We ran r2SCAN+rVV10 on rhombohedral Sn2NbS3Se3 (space group R3, no. 146) (at 2 gigapascals) and found that its relative volume variation is -5.587 %.
We ran r2SCAN on tetragonal Pd6Si (palladium silicide) (space group P4/mmm, no. 123) (at 2 gigapascals) and found that its relative volume variation is -1.090 %.
We ran r2SCAN on Nb3Si2 (space group P4/mbm) (at 15 GPa) and found that its relative volume variation is -6.266 %.
When trigonal PbHg2Te3 (lead mercury telluride) (space group P-3m1, no. 164) (at 2 gigapascals) is calculated with r2SCAN, the relative volume variation is -3.703 %.
We ran PBEsol on Mo6Co7 (space group R-3m) (at 3 GPa) and found that its relative volume variation is -1.004 %.
When Mn4GaC2As (space group P-6m2) (at 4.5 GPa) is calculated with r2SCAN, the relative volume variation is -3.234 %.
We ran rVV10 on triclinic C22H18O2 (space group P-1, no. 2) (at 4 gigapascals) and found that its relative volume variation is -15.11 %.
We ran r2SCAN+rVV10 on trigonal TiMoReS6 (titanium molybdenum rhenium sulfide) (space group P3m1, no. 156) (at 4 gigapascals) and found that its relative volume variation is -6.657 %.
When tetragonal Ca-V-Ni-Pd compound Ca2V2Ni11Pd (space group I4/mmm, no. 139) (at 6 gigapascals) is calculated with r2SCAN, the relative volume variation is -3.676 %.
When trigonal La3BiSe2 (lanthanum bismuth selenide) (space group P-3m1, no. 164) (at 1 gigapascals) is calculated with r2SCAN, the relative volume variation is -1.498 %.
When β-GaS (space group P63/mmc) (at 4 GPa) is calculated with HSE06+D3, the relative volume variation is -9.731 %.
When rhombohedral Y4N3 (yttrium nitride) (space group R-3m, no. 166) (at 16 gigapascals) is calculated with r2SCAN, the relative volume variation is -10.47 %.
When tetragonal CaCoSb2 (calcium cobalt antimonide) (space group P4/nmm, no. 129) (at 4 gigapascals) is calculated with PBEsol, the relative volume variation is -6.163 %.
When trigonal GaIn7Se5S3 (space group P3m1, no. 156) (at 1.5 gigapascals) is calculated with HSE06+D3, the relative volume variation is -5.554 %.
We ran r2SCAN on tetragonal Sr2Pd4As3 (strontium palladium arsenide) (space group I-4m2, no. 119) (at 6 gigapascals) and found that its relative volume variation is -5.481 %.
When rhombohedral C3I3N3 (space group R-3c, no. 167) (at 4.5 gigapascals) is calculated with HSE06+D3, the relative volume variation is -22.58 %.
When ilmenite-type TiCdO3 (at 6 gigapascals) is calculated with r2SCAN, the relative volume variation is -3.274 %.
We ran r2SCAN on Ga3BN2P2 (space group P3m1) (at 12 GPa) and found that its relative volume variation is -8.175 %.
When rhombohedral Mg-Sc-Pd compound Mg2ScPd9 (space group R-3m, no. 166) (at 16 gigapascals) is calculated with r2SCAN, the relative volume variation is -8.633 %.
We ran r2SCAN on trigonal TiRu2MoN4 (titanium ruthenium molybdenum nitride) (space group P-3m1, no. 164) (at 6 gigapascals) and found that its relative volume variation is -1.932 %.
We ran HSE06 on tetragonal Fe-Ga-Al compound FeGaAl (space group I4mm, no. 107) (at 8 gigapascals) and found that its relative volume variation is -4.321 %.
When TiSn3SSe7 (space group P3m1) (at 4 GPa) is calculated with r2SCAN+D3(BJ), the relative volume variation is -9.097 %.
We ran r2SCAN on tetragonal SnZn4Se5 (tin zinc selenide) (space group I4/mmm, no. 139) (at 5 gigapascals) and found that its relative volume variation is -5.983 %.
We ran r2SCAN on tetragonal Y-Co-Hg compound Y5CoHg4 (space group P4/mmm, no. 123) (at 2 gigapascals) and found that its relative volume variation is -2.553 %.
We ran HSE06+D3 on tetragonal NOClF4 (space group I4cm, no. 108) (at 0.5 gigapascals) and found that its relative volume variation is -2.311 %.
When γ-MnS (at 0.5 gigapascals) is calculated with PBEsol (remark: not the ground state), the relative volume variation is -1.100 %.
When TiPd2 (space group I4/mmm) (at 5 GPa) is calculated with r2SCAN, the relative volume variation is -2.615 %.
We ran r2SCAN on tetragonal WMoO6 (tungsten molybdenum oxide) (space group P4/mmm, no. 123) (at 7.5 gigapascals) and found that its relative volume variation is -2.861 %.
We ran r2SCAN+D3(BJ) on trigonal Pt3Ti2S4Se6 (space group P3m1, no. 156) (at 4 gigapascals) and found that its relative volume variation is -8.373 %.
When trigonal Au-Ag-In compound AuAgIn2 (space group P3m1, no. 156) (at 2 gigapascals) is calculated with r2SCAN, the relative volume variation is -4.680 %.
We ran PBEsol on Sc3Zr3MnSb2 (space group P-62m) (at 2 GPa) and found that its relative volume variation is -2.261 %.
We ran r2SCAN+D3(BJ) on trigonal W3NbSSe7 (space group P3m1, no. 156) (at 1.5 gigapascals) and found that its relative volume variation is -2.933 %.